Calculated properties

Zr₅C₃N₂ (space group No. 166)
functional: GGA-PBEsol
incompressibility: 249 GPa

LiBe4P3 (space group R-3m)
functional: r²SCAN
incompressibility: 73 GPa

triple perovskite Nb₂NiBa₃O₉
functional: r²SCAN
incompressibility: 150 GPa

Ag₂Sr₉Na₃ (space group No. 164)
functional: r²SCAN
incompressibility: 13 GPa